Simulation summary

HCOO-covered Mo(321) (surface cell area 1.11 nm²) was studied in r²SCAN+rVV10//rev-vdW-DF2, where its mean formation energy per adsorbate (10.8 per nm², against H2O(g), CH4(g) and H2(g)) equals 0.70 eV and its mean formation energy per adsorbate (11.7 per nm², against H2O(g), CH4(g) and H2(g)) equals 0.88 eV.
an adlayer of atomic O on Mo/Si-terminated tetragonal MoSi2(110) (1.25 nm² cell) was studied in optB88-vdW//rev-vdW-DF2 (remark: not checked against measurements), where its mean formation energy per adsorbate (0.8 per nm², against O2(g)) equals -3.49 eV, its mean formation energy per adsorbate (2.4 per nm², against O2(g)) equals -3.42 eV, its mean formation energy per adsorbate (5.6 per nm², against O2(g)) equals -3.39 eV, its mean formation energy per adsorbate (11.2 per nm², against O2(g)) equals -3.29 eV, its mean formation energy per adsorbate (13.6 per nm², against O2(g)) equals -3.25 eV and its mean formation energy per adsorbate (16.8 per nm², against O2(g)) equals -3.21 eV.